Calculated properties

silicon-doped wurtzite GaN (18.8% of the cation sites) with 6.25% compensating cation vacancies, fully relaxed, single Ga₃₆Si₉N₄₈ SQS; r2SCAN (remark: not checked against measurements); static relative permittivity ε_r normal to c at constant strain: 9.45; static dielectric constant along c at fixed strain: 10.56
wurtzite AlN alloyed with Be at 8.33% of the metal sites and O at 8.33% of the non-metal sites, fully relaxed, single Al₄₄Be₄N₄₄O₄ SQS; LDA; static relative permittivity ε_r normal to c at constant strain: 8.30; static dielectric constant along c at fixed strain: 9.73
wurtzite ZnO with Mg on 66.7% of the cation sites, (0001) film at 0% biaxial strain, one quasi-random Mg32Zn16O48 cell; LDA (remark: not checked against measurements); static relative permittivity ε_r normal to c at constant strain: 6.37; static dielectric constant along c at fixed strain: 7.56
wurtzite-structure GaN containing 12.5 at.% beryllium and 12.5 at.% titanium relative to total cations, fully relaxed, single Ga₃₆Be₆Ti₆N₄₈ SQS; r2SCAN+rVV10 (remark: not checked against measurements); static relative permittivity ε_r normal to c at constant strain: 10.93; static dielectric constant along c at fixed strain: 13.16
wurtzite AlN with Sc on 8.33% of the cation sites, (0001) film at +3% biaxial strain, one quasi-random Al44Sc4N48 cell; r2SCAN (remark: not checked against measurements); static relative permittivity ε_r normal to c at constant strain: 8.78; static dielectric constant along c at fixed strain: 10.99
wurtzite Al₀.₇₅Sc₀.₂₅N alloyed with Mg at 2.08% of the metal sites and O at 2.08% of the non-metal sites, fully relaxed, single Al₃₅Sc₁₂MgN₄₇O SQS; PBEsol; static relative permittivity ε_r normal to c at constant strain: 9.59; static dielectric constant along c at fixed strain: 12.84
wurtzite AlN doped with Ca on 12.5% of cation sites and charge-compensated by vacancies on 4.17% of the N sites, fully relaxed, single Al₄₂Ca₆N₄₆ SQS; LDA; static relative permittivity ε_r normal to c at constant strain: 9.78; static dielectric constant along c at fixed strain: 11.84
zirconium-doped wurtzite Zn₀.₆₇Mg₀.₃₃O (2.08% of the cation sites) with 2.08% compensating cation vacancies, fully relaxed, single Zn₃₀Mg₁₆ZrO₄₈ SQS; LDA (remark: not checked against measurements); static relative permittivity ε_r normal to c at constant strain: 7.68; static dielectric constant along c at fixed strain: 10.03
wurtzite AlN doped with 8.33% Nd on the cation sites, fully relaxed, single Al₄₄Nd₄N₄₈ SQS; r2SCAN; static relative permittivity ε_r normal to c at constant strain: 8.94; static dielectric constant along c at fixed strain: 10.67
wurtzite Al₀.₇₅Sc₀.₂₅N doped with 16.7% La on the cation sites, (0001) film, in-plane biaxial strain 0%, a single quasi-random Al₂₈Sc₁₂La₈N₄₈ configuration; r2SCAN (remark: not checked against measurements); static relative permittivity ε_r normal to c at constant strain: 12.77; static dielectric constant along c at fixed strain: 16.21
wurtzite Al0.75Sc0.25N with Zn on 8.33% of the cation sites and O on 8.33% of the anion sites, stress-free, one quasi-random Al32Sc12Zn4N44O4 cell; r2SCAN+rVV10; static relative permittivity ε_r normal to c at constant strain: 9.22; static dielectric constant along c at fixed strain: 12.61
wurtzite GaN doped with 16.7% Sc on the cation sites, (0001) film, in-plane biaxial strain -1%, a single quasi-random Ga₄₀Sc₈N₄₈ configuration; r2SCAN (remark: not checked against measurements); static relative permittivity ε_r normal to c at constant strain: 9.96; static dielectric constant along c at fixed strain: 11.48
wurtzite Al₀.₈₃Sc₀.₁₇N doped with 50% Ga on the cation sites, fully relaxed, single Ga₂₄Al₁₆Sc₈N₄₈ SQS; r2SCAN+rVV10; static relative permittivity ε_r normal to c at constant strain: 9.52; static dielectric constant along c at fixed strain: 11.22
wurtzite AlN doped with 27.1% Sc on the cation sites, (0001) film, in-plane biaxial strain 0%, a single quasi-random Al₃₅Sc₁₃N₄₈ configuration; r2SCAN+rVV10 (remark: not checked against measurements); static relative permittivity ε_r normal to c at constant strain: 9.13; static dielectric constant along c at fixed strain: 12.06
wz-Zn₀.₆₇Mg₀.₃₃O with 6.25% of the O sites vacant and no compensating defects, fully relaxed, single Zn₃₂Mg₁₆O₄₅ SQS; r2SCAN+rVV10 (remark: not checked against measurements); static relative permittivity ε_r normal to c at constant strain: 8.12; static dielectric constant along c at fixed strain: 9.16
wurtzite GaN doped with 8.33% Sc on the cation sites, (0001) film, in-plane biaxial strain -1%, a single quasi-random Ga₄₄Sc₄N₄₈ configuration; PBEsol (remark: not checked against measurements); static relative permittivity ε_r normal to c at constant strain: 10.16; static dielectric constant along c at fixed strain: 11.52
wurtzite-structure AlN containing 16.7 at.% gallium and 16.7 at.% gadolinium relative to total cations, fully relaxed, single Al₃₂Ga₈Gd₈N₄₈ SQS; HSE06; static relative permittivity ε_r normal to c at constant strain: 9.58; static dielectric constant along c at fixed strain: 11.47
wurtzite Al₀.₆₇Sc₀.₃₃N doped with 16.7% B on the cation sites, (0001) film, in-plane biaxial strain +2%, a single quasi-random Al₂₄Sc₁₆B₈N₄₈ configuration; LDA (remark: not checked against measurements); static relative permittivity ε_r normal to c at constant strain: 11.75; static dielectric constant along c at fixed strain: 19.86
wurtzite-structure AlN containing 8.33 at.% magnesium and 8.33 at.% tin relative to total cations, fully relaxed, single Al₄₀Mg₄Sn₄N₄₈ SQS; PBEsol; static relative permittivity ε_r normal to c at constant strain: 8.77; static dielectric constant along c at fixed strain: 10.67
wurtzite-structure AlN containing 4.17 at.% calcium and 2.08 at.% tantalum relative to total cations, fully relaxed, single Al₄₅Ca₂TaN₄₈ SQS; HSE06; static relative permittivity ε_r normal to c at constant strain: 8.11; static dielectric constant along c at fixed strain: 9.79
wurtzite ZnO with Na on 4.17% of the cation sites and Ga on 4.17% of the cation sites, stress-free, one quasi-random Zn44Na2Ga2O48 cell; HSE06 (remark: not checked against measurements); static relative permittivity ε_r normal to c at constant strain: 8.06; static dielectric constant along c at fixed strain: 9.02
wurtzite GaN with Ca on 25% of the cation sites and Hf on 25% of the cation sites, stress-free, one quasi-random Ga24Ca12Hf12N48 cell; LDA (remark: not checked against measurements); static relative permittivity ε_r normal to c at constant strain: 11.47; static dielectric constant along c at fixed strain: 14.26
wurtzite GaN with Sc on 50% of the cation sites, with the dopants confined to every second basal plane, stress-free, Ga24Sc24N48 cell; LDA (remark: not checked against measurements); static relative permittivity ε_r normal to c at constant strain: 11.98; static dielectric constant along c at fixed strain: 14.05
wurtzite AlN with Ti on 2.08% of the cation sites and C on 2.08% of the anion sites, stress-free, one quasi-random Al47TiCN47 cell; LDA; static relative permittivity ε_r normal to c at constant strain: 8.24; static dielectric constant along c at fixed strain: 10.01
wurtzite-structure GaN containing 8.33 at.% magnesium and 8.33 at.% hafnium relative to total cations, fully relaxed, single Ga₄₀Mg₄Hf₄N₄₈ SQS; r2SCAN+rVV10 (remark: not checked against measurements); static relative permittivity ε_r normal to c at constant strain: 9.87; static dielectric constant along c at fixed strain: 11.88
wurtzite-structure AlN containing 12.5 at.% magnesium and 12.5 at.% titanium relative to total cations, fully relaxed, single Al₃₆Mg₆Ti₆N₄₈ SQS; HSE06; static relative permittivity ε_r normal to c at constant strain: 8.88; static dielectric constant along c at fixed strain: 11.30
wurtzite Al0.75Sc0.25N with Y on 8.33% of the cation sites, (0001) film at -2% biaxial strain, one quasi-random Al32Sc12Y4N48 cell; r2SCAN+rVV10 (remark: not checked against measurements); static relative permittivity ε_r normal to c at constant strain: 9.54; static dielectric constant along c at fixed strain: 12.16
wurtzite Al0.75Sc0.25N with Zn on 12.5% of the cation sites and compensating vacancies on 4.17% of the N sites, stress-free, one quasi-random Al30Sc12Zn6N46 cell; HSE06; static relative permittivity ε_r normal to c at constant strain: 9.32; static dielectric constant along c at fixed strain: 13.28
wurtzite Al0.67Sc0.33N with C on 2.08% of the anion sites and O on 2.08% of the anion sites, stress-free, one quasi-random Al32Sc16CN46O cell; LDA; static relative permittivity ε_r normal to c at constant strain: 9.87; static dielectric constant along c at fixed strain: 14.40
wurtzite BeO doped with 50% Mg on the cation sites, fully relaxed, single Be₂₄Mg₂₄O₄₈ SQS; PBEsol (remark: not checked against measurements); static relative permittivity ε_r normal to c at constant strain: 7.87; static dielectric constant along c at fixed strain: 10.29; optical dielectric constant normal to the c-axis: 3.11; out-of-plane optical dielectric constant (parallel to c): 3.16
wurtzite Al₀.₇₅Sc₀.₂₅N doped with 4.17% In on the cation sites, fully relaxed, single Al₃₄Sc₁₂In₂N₄₈ SQS; LDA; static relative permittivity ε_r normal to c at constant strain: 9.55; static dielectric constant along c at fixed strain: 12.53
wurtzite-structure GaN containing 33.3 at.% zinc and 16.7 at.% tantalum relative to total cations, fully relaxed, single Ga₂₄Zn₁₆Ta₈N₄₈ SQS; r2SCAN (remark: not checked against measurements); static relative permittivity ε_r normal to c at constant strain: 11.56; static dielectric constant along c at fixed strain: 14.23